First-principles data

At the revTPSS level, ordered Sn0.25Ge0.75Se0.75Te0.25 [Pm, No. 6] ((001)-plane biaxial strain: -0.8%) shows a calculated E_g^dir of 0.671 eV.
At the r²SCAN+rVV10 level, BeCd3S2Se2 [R3m, No. 160] ((10-10)-plane biaxial strain: -0.5%) shows a calculated E_g^dir of 1.332 eV.
At the r²SCAN+rVV10 level, ordered Ge0.5Sn0.5S [Amm2, No. 38] shows a calculated E_g^dir of 1.039 eV.
According to TASK, Na2CaHfTe4 [P2/m, No. 10] (at 4 GPa) has a calculated E_g^dir of 0.835 eV.
At the r2SCAN level, Cd5HgS4Se2 [P3m1, No. 156] shows a calculated E_g^dir of 0.850 eV.
At the HISS+SOC level, BaMgSn2Te4 [P2/m, No. 10] shows a calculated E_g^dir of 0.624 eV.
According to evGW@r²SCAN, ordered In0.75Ga0.25P0.5As0.5 [Amm2, No. 38] ([100], [010] shear strain component = +3.38%) has a calculated E_g^dir of 0.806 eV.
Measurements on SrCu2O2 (I41/amd) find a band gap of 3.2 eV (p-type). At the LDA+U level, SrCu2O2 [I4_1/amd, No. 141] shows a calculated E_g^dir of 2.394 eV.
According to HSE06, Ca2ZnSSe2 [Cmc2_1, No. 36] has a calculated E_g^dir of 3.327 eV.
At the evGW0@r²SCAN level, macedonite (lead titanate) (uniaxial [100] strain of +1%) shows a calculated E_g^dir of 3.980 eV.
At the PBEsol level, Ba2Cu3AgO4 [C2/m, No. 12] (uniaxial [010] strain of -1%) shows a calculated E_g^dir of 1.486 eV.
According to DD-RSH-CAM, CdZnGeSe4 [I-4, No. 82] (+2.4% strain along [100], no Poisson relaxation) has a calculated E_g^dir of 2.088 eV.
At the HSE03 level, ordered PbS0.75Te0.25 [C2/m, No. 12] shows a calculated E_g^dir of 0.864 eV.
According to rVV10, CoAsO4 [C2/m] (at 2 GPa) has a calculated E_g^dir of 1.217 eV.
At the PBEsol+D3 level, Ag3SO4F [P-43m] (-3% uniaxial strain along [110]) shows a calculated E_g^dir of 1.632 eV.
When unstrained Zr3N4 (cubic Th3P4 type, I-43d) is measured, the band gap is 1.6 eV (direct; spectroscopy combined with theory, soft X-ray spectroscopy). According to HLE16, c-Zr3N4 [I-43d] (+2% biaxial strain in the (001) plane, other dimensions held) has a calculated E_g^dir of 0.882 eV.